Computed values

[r²SCAN with spin–orbit coupling] CrCuS3Tl [P2_1/m, No. 11]: magnetic anisotropy energy density = 0.0017 MJ/m³, MAE = 0.0013 meV per magnetic atom
[r²SCAN with spin–orbit coupling] Cr6FeMn [P4/mmm, No. 123]: magnetic anisotropy energy density = -0.092 MJ/m³, MAE = -0.0073 meV per magnetic atom
[r²SCAN with spin–orbit coupling] AsCCr3 [Cmcm, No. 63]: magnetic anisotropy energy density = 0.17 MJ/m³, MAE = 0.023 meV per magnetic atom, μ₀H_K = 0.79 T, magnetic hardness parameter κ = 0.84, upper limit of the energy product = 61 kJ/m³
[r²SCAN with spin–orbit coupling] LiBa3Ru2O9 [Cmcm]: magnetic anisotropy energy density = 1.53 MJ/m³, MAE = 0.98 meV per magnetic atom
[r²SCAN with spin–orbit coupling] NiPd6V2 [Fmmm, No. 69]: magnetic anisotropy energy density = 0.13 MJ/m³, MAE = 0.050 meV per magnetic atom
[r²SCAN with spin–orbit coupling] Ni12Ga3Al [P4/mmm]: magnetic anisotropy energy density = -0.0026 MJ/m³, MAE = -0.0002 meV per magnetic atom
[r²SCAN with spin–orbit coupling] Co9MoV2 [R3m, No. 160]: magnetic anisotropy energy density = -0.12 MJ/m³, MAE = -0.0086 meV per magnetic atom
[r²SCAN with spin–orbit coupling] Fe3NiAl4 [P4/mmm]: magnetic anisotropy energy density = -0.58 MJ/m³, MAE = -0.12 meV per magnetic atom
[r²SCAN with spin–orbit coupling] MgO4ScV [C2/m, No. 12]: magnetic anisotropy energy density = 0.088 MJ/m³, MAE = 0.044 meV per magnetic atom
[r²SCAN with spin–orbit coupling] LaCrIrO6 [P-31c]: magnetic anisotropy energy density = 19.8 MJ/m³, MAE = 7.3 meV per magnetic atom
[r²SCAN with spin–orbit coupling] CrGa2V5 [I4/mmm, No. 139]: magnetic anisotropy energy density = -0.17 MJ/m³
[r²SCAN with spin–orbit coupling] Au2Pd8Rh [C2/m, No. 12]: magnetic anisotropy energy density = 0.15 MJ/m³, MAE = 0.16 meV per magnetic atom, μ₀H_K = 1.3 T
[r²SCAN with spin–orbit coupling] CrAlB4 [Immm]: magnetic anisotropy energy density = 0.053 MJ/m³, MAE = 0.016 meV per magnetic atom
[r²SCAN with spin–orbit coupling] MnPt2Rh5 [I4/mmm, No. 139]: magnetic anisotropy energy density = 0.22 MJ/m³, MAE = 0.15 meV per magnetic atom
[r²SCAN with spin–orbit coupling] CoIrRuTa [Pmmm, No. 47]: magnetic anisotropy energy density = 0.10 MJ/m³, MAE = 0.035 meV per magnetic atom
[r²SCAN with spin–orbit coupling] FeY [P6_3/mmc, No. 194]: magnetic anisotropy energy density = -0.19 MJ/m³, MAE = -0.056 meV per magnetic atom
[r²SCAN with spin–orbit coupling] Co2CrNi6 [Fmmm, No. 69]: magnetic anisotropy energy density = 1.06 MJ/m³, MAE = 0.071 meV per magnetic atom, μ₀H_K = 5.8 T, magnetic hardness parameter κ = 2.49, upper limit of the energy product = 43 kJ/m³
[r²SCAN with spin–orbit coupling] CoInY2 [P4/mmm, No. 123]: magnetic anisotropy energy density = -0.13 MJ/m³, MAE = -0.074 meV per magnetic atom
[r²SCAN with spin–orbit coupling] GeMnNb [P-62m, No. 189]: magnetic anisotropy energy density = -0.53 MJ/m³, MAE = -0.15 meV per magnetic atom
[r²SCAN with spin–orbit coupling] Au5Sc4Ti [P4/mmm, No. 123]: magnetic anisotropy energy density = 1.32 MJ/m³, MAE = 1.6 meV per magnetic atom
[r²SCAN with spin–orbit coupling] CrNi2Pt9 [P4/mmm, No. 123]: magnetic anisotropy energy density = -0.33 MJ/m³, MAE = -0.12 meV per magnetic atom
[r²SCAN with spin–orbit coupling] TiCo4Zn3 [I4/mmm]: magnetic anisotropy energy density = 1.32 MJ/m³, MAE = 0.20 meV per magnetic atom
[r²SCAN with spin–orbit coupling] CrBr2F2 [Cmmm]: magnetic anisotropy energy density = 0.55 MJ/m³, MAE = 0.34 meV per magnetic atom
[r²SCAN with spin–orbit coupling] Co2LaZn [Pmma, No. 51]: magnetic anisotropy energy density = 0.51 MJ/m³, MAE = 0.11 meV per magnetic atom, μ₀H_K = 2.6 T, magnetic hardness parameter κ = 1.63, upper limit of the energy product = 48 kJ/m³
[r²SCAN with spin–orbit coupling] CFe2Zn [R-3m, No. 166]: magnetic anisotropy energy density = -0.30 MJ/m³, MAE = -0.040 meV per magnetic atom
[r²SCAN with spin–orbit coupling] FeNb6Pd [I4/mmm, No. 139]: magnetic anisotropy energy density = -0.097 MJ/m³, MAE = -0.082 meV per magnetic atom
[r²SCAN with spin–orbit coupling] MnFe5 [Cm]: magnetic anisotropy energy density = 0.095 MJ/m³, MAE = 0.0074 meV per magnetic atom, μ₀H_K = 0.088 T, magnetic hardness parameter κ = 0.13, upper limit of the energy product = 183 kJ/m³
[r²SCAN with spin–orbit coupling] Co2Ni4Zr [I4/mmm, No. 139]: magnetic anisotropy energy density = -0.41 MJ/m³, MAE = -0.11 meV per magnetic atom
[r²SCAN with spin–orbit coupling] Nb2SnTi [P4_2/mmc, No. 131]: magnetic anisotropy energy density = -0.16 MJ/m³, MAE = -0.076 meV per magnetic atom
[r²SCAN with spin–orbit coupling] Co2HfPd [P4/mmm, No. 123]: magnetic anisotropy energy density = 4.22 MJ/m³, MAE = 0.74 meV per magnetic atom, μ₀H_K = 28 T, magnetic hardness parameter κ = 6.06, upper limit of the energy product = 29 kJ/m³
[r²SCAN with spin–orbit coupling] Cr2Nb3Ru [P4/mmm, No. 123]: magnetic anisotropy energy density = 0.092 MJ/m³, MAE = 0.026 meV per magnetic atom
[r²SCAN with spin–orbit coupling] CrNiPt3 [Cmcm, No. 63]: magnetic anisotropy energy density = 4.30 MJ/m³, MAE = 0.94 meV per magnetic atom